Calculated properties

formula	space group	system	measured	functional	remark	result
Sb2SeTe2	-	sheet	-	r²SCAN	-	E_vac − E_CBM 4.28 eV
LaBiIn₂O₆	P-3m1	-	-	PBEsol	-	E_f -2.01 eV/atom
MoSSe	P3m1	-0.75% biaxial strain in the (0001) plane	-	LDA	-	computed minimum direct band gap 1.102 eV
cubic BaF2	Fm-3m	-	electronic permittivity 2.1, refractive index 1.47 (nominal over transparency range)	PBE	-	lowest Γ-point phonon frequency excluding acoustic modes (imaginary reported as negative) 163.8 cm⁻¹; mean high-frequency relative permittivity 2.340; long-wavelength index of refraction (isotropic average) 1.530; Δn (n_e − n_o) 0.000
Cu12Sn2SiGe	Fmm2	-3% biaxial strain in the (010) plane, other dimensions held	-	MACE-MPA-0 (machine-learned potential)	-	strain energy 22.51 meV atom⁻¹; average in-plane normal stress (+ tensile, − compressive) -9.734 GPa
InGaPAs	P-4m2	+1.5% biaxial strain in the (001) plane, other dimensions held	-	LAK	-	electron effective mass m* 0.06 m0
Cu₂InGaO₄	P-3m1	+0.8% biaxial strain in the (10-10) plane	-	PBE	without LO-TO splitting	top zone-centre optical mode 674 cm⁻¹
ZrNbW₂N₄	Pmm2	-1.5% biaxial strain in the (001) plane	-	PET-OMat-S (machine-learned potential)	-	average volume per atom 10.6 Å³/atom